Q: What does DFT (PBEsol) give for Fe3GaGe2 (Cmmm)?
A: The near-Fermi-level density of states (DOS, window half-width ≈ 0.4 eV) is 0.615 states/eV per atom, the spin polarisation near the Fermi level is -54.46 % and the maximum atom-resolved spin moment is 1.560 Bohr magnetons.

Task: estimate the DFT (PBEsol) result for Mg4La5Y3 (I4/mmm).
Answer: near-Fermi-level density of states (DOS, window half-width ≈ 0.4 eV) 1.188 states/eV per atom, Voigt–Reuss–Hill shear modulus 23.22 GPa, Hill-averaged Young's modulus 57.23 GPa, maximum zone-centre vibrational frequency of the computational cell 212.7 cm⁻¹, formation energy referenced to the P4/mmm phases of MgLa2 and MgY2 -3.246 meV/atom and VRH Poisson's ratio 0.232

Task: estimate the r2SCAN+rVV10 result for Ca2ZnRu2 (C2/m).
Answer: near-Fermi-level density of states (DOS, window half-width ≈ 0.4 eV) 0.411 states/eV per atom

Task: estimate the HSEsol result for NiPd3Si8 (Pm-3m) (remark: doubtful).
Answer: near-Fermi-level density of states (DOS, window half-width ≈ 0.4 eV) 0.242 states/eV per atom

Task: estimate the rSCAN result for NiAs-type niobium monosulfide.
Answer: near-Fermi-level density of states (DOS, window half-width ≈ 0.4 eV) 0.606 states/eV per atom

Q: What does HSE06 hybrid DFT give for Ta5W (Cmmm)?
A: The near-Fermi-level density of states (DOS, window half-width ≈ 0.4 eV) is 0.862 states/eV per atom.

Q: What does r2SCAN meta-GGA give for Co3Pt6CuNi2 (C2/m)?
A: The near-Fermi-level density of states (DOS, window half-width ≈ 0.4 eV) is 0.845 states/eV per atom, the spin polarisation near the Fermi level is -60.10 %, the maximum zone-centre vibrational frequency of the computational cell is 249.6 cm⁻¹, the maximum atom-resolved spin moment is 2.082 Bohr magnetons and the formation energy referenced to the R-3m phases of CoPt2Cu and CoPt2Ni is 9.672 meV/atom.

Task: estimate the r2SCAN+D3(BJ)-ATM result for PtTiNb2S8 (P3m1) (+2.4% biaxial strain in the (0001) plane).
Answer: near-Fermi-level density of states (DOS, window half-width ≈ 0.4 eV) 0.422 states/eV per atom, elastic strain energy 13.20 meV/atom and average of the two in-plane principal stresses (tension taken as positive) 4.320 GPa

Task: estimate the DFT-LDA result for TaNbAu10 (C2/m).
Answer: near-Fermi-level density of states (DOS, window half-width ≈ 0.4 eV) 0.703 states/eV per atom

Q: What does DFT-LDA give for Y6Mg2AlIn3 (I4mm)?
A: The near-Fermi-level density of states (DOS, window half-width ≈ 0.4 eV) is 0.721 states/eV per atom.

Q: What does HSE03 give for Au10ZnAg (C2/m)?
A: The near-Fermi-level density of states (DOS, window half-width ≈ 0.4 eV) is 0.245 states/eV per atom.

Q: What does DFT (PBEsol) give for CaEu2La3Zn3In3 (Imm2)?
A: The near-Fermi-level density of states (DOS, window half-width ≈ 0.4 eV) is 1.554 states/eV per atom, the spin polarisation near the Fermi level is 57.23 %, the maximum zone-centre vibrational frequency of the computational cell is 171.5 cm⁻¹, the maximum atom-resolved spin moment is 6.879 Bohr magnetons and the formation energy referenced to the F-43m phases of CaLaZnIn and EuLaZnIn is 3.450 meV/atom.

Q: What does DFT (PBEsol) give for Pt5Ga (P-1)?
A: The near-Fermi-level density of states (DOS, window half-width ≈ 0.4 eV) is 0.866 states/eV per atom and the maximum zone-centre vibrational frequency of the computational cell is 193.2 cm⁻¹.

Q: What does DFT-LDA give for Al5InAs6 (P-31m)?
A: The near-Fermi-level density of states (DOS, window half-width ≈ 0.4 eV) is 0.318 states/eV per atom.

Task: estimate the r2SCAN meta-GGA result for PdNi (R-3m).
Answer: near-Fermi-level density of states (DOS, window half-width ≈ 0.4 eV) 0.716 states/eV per atom, spin polarisation near the Fermi level -55.57 % and maximum atom-resolved spin moment 1.016 Bohr magnetons

Q: What does DFT (PBEsol) give for Fe4CoNiB4 (C2/m)?
A: The near-Fermi-level density of states (DOS, window half-width ≈ 0.4 eV) is 0.899 states/eV per atom, the spin polarisation near the Fermi level is -48.81 %, the Voigt–Reuss–Hill shear modulus is 131.2 GPa, the Hill-averaged Young's modulus is 337.4 GPa, the maximum zone-centre vibrational frequency of the computational cell is 801.7 cm⁻¹ and the maximum atom-resolved spin moment is 1.471 Bohr magnetons.

Q: What does DFT-LDA give for YMoO3 (Pnma) (+2.4% uniaxial strain along [001]) (remark: not the ground state)?
A: The near-Fermi-level density of states (DOS, window half-width ≈ 0.4 eV) is 0.646 states/eV per atom, the spin polarisation near the Fermi level is 13.23 % and the maximum atom-resolved spin moment is 0.970 Bohr magnetons.

Task: estimate the DFT (PBEsol) result for FeMn4 (I4/m).
Answer: near-Fermi-level density of states (DOS, window half-width ≈ 0.4 eV) 1.236 states/eV per atom and maximum atom-resolved spin moment 1.339 Bohr magnetons

Q: What does DFT (PBEsol) give for V5In (Cmmm)?
A: The near-Fermi-level density of states (DOS, window half-width ≈ 0.4 eV) is 0.944 states/eV per atom.

Task: estimate the DFT-LDA result for Y4MnFeZn2C2 (I4/mmm).
Answer: near-Fermi-level density of states (DOS, window half-width ≈ 0.4 eV) 0.646 states/eV per atom and maximum atom-resolved spin moment 0.000 Bohr magnetons

Task: estimate the HSE06 hybrid DFT result for Lu4Pd3PtP4 (Fmm2).
Answer: near-Fermi-level density of states (DOS, window half-width ≈ 0.4 eV) 0.277 states/eV per atom and formation energy referenced to the P-6m2 phases of LuPtP and LuPdP 0.682 meV/atom

Q: What does DFT-LDA give for Pd2InF8 (C2/m) (+1% uniaxial strain along [010], other dimensions held)?
A: The near-Fermi-level density of states (DOS, window half-width ≈ 0.4 eV) is 0.261 states/eV per atom, the elastic strain energy is 0.694 meV/atom and the axial stress under uniaxial loading (tensile positive) is 1.698 GPa.

Q: What does r2SCAN meta-GGA give for AuSn (Fm-3m) (remark: doubtful)?
A: The near-Fermi-level density of states (DOS, window half-width ≈ 0.4 eV) is 0.498 states/eV per atom.

Q: What does r2SCAN+rVV10 give for ordered Ta0.5Nb0.5Co3Al2 (I4/mmm) (-0.75% biaxial strain in the (001) plane)?
A: The near-Fermi-level density of states (DOS, window half-width ≈ 0.4 eV) is 0.474 states/eV per atom, the elastic strain energy is 1.769 meV/atom and the average of the two in-plane principal stresses (tension taken as positive) is -2.986 GPa.

Task: estimate the DFT-LDA result for Ti8PbGe3 (Imm2).
Answer: near-Fermi-level density of states (DOS, window half-width ≈ 0.4 eV) 0.905 states/eV per atom

Task: estimate the HSE03+SOC result for ordered AuTe0.5S0.5 (Cmc21) (remark: doubtful: it relaxed to a cell whose proportions differ from the given one's by over 8%).
Answer: near-Fermi-level density of states (DOS, window half-width ≈ 0.4 eV) 0.135 states/eV per atom

Task: estimate the rev-vdW-DF2 result for Zr3Pd4P4 (I-42m).
Answer: near-Fermi-level density of states (DOS, window half-width ≈ 0.4 eV) 0.319 states/eV per atom

Task: estimate the mBEEF result for HfSc3Ta4Ga4 (I4mm) (-1.5% uniaxial strain along [100]).
Answer: near-Fermi-level density of states (DOS, window half-width ≈ 0.4 eV) 0.723 states/eV per atom

Task: estimate the DFT (PBEsol) result for Co2NiGa3 (P4/mmm).
Answer: near-Fermi-level density of states (DOS, window half-width ≈ 0.4 eV) 0.546 states/eV per atom

Task: estimate the r2SCAN meta-GGA result for Pd2Pt3Ag4 (Fmm2).
Answer: near-Fermi-level density of states (DOS, window half-width ≈ 0.4 eV) 0.675 states/eV per atom, maximum zone-centre vibrational frequency of the computational cell 179.5 cm⁻¹ and formation energy referenced to the I4/mmm phases of Pd5Ag4 and Pt5Ag4 4.144 meV/atom

Q: What does GAM give for La4ZrPb3O4 (I4mm)?
A: The near-Fermi-level density of states (DOS, window half-width ≈ 0.4 eV) is 0.610 states/eV per atom.

Q: What does DFT (PBEsol) give for Mn6Ga2SnSi3 (Cmmm)?
A: The near-Fermi-level density of states (DOS, window half-width ≈ 0.4 eV) is 0.820 states/eV per atom, the spin polarisation near the Fermi level is -49.97 %, the Voigt–Reuss–Hill shear modulus is 44.93 GPa, the Hill-averaged Young's modulus is 123.4 GPa, the maximum zone-centre vibrational frequency of the computational cell is 357.2 cm⁻¹ and the maximum atom-resolved spin moment is 1.801 Bohr magnetons.